DFT results

Within HSE03, Mg4SnSeS2Te2 (Pm) (remark: doubtful: it includes the strain energy of another functional's geometry) is found to have an energy of mixing ΔE_mix (reference states: Mg4SnS3Te2 and Mg4SnSe3Te2, both in space group R3m) of 1.108 meV per atom.